Simulation summary

Crystal  Symmetry  Theory  Softest optical mode frequency at q = 0 (negative if unstable) [cm^-1]
Cd5S2SeTe2  Cm  DFT (PBEsol)  31.95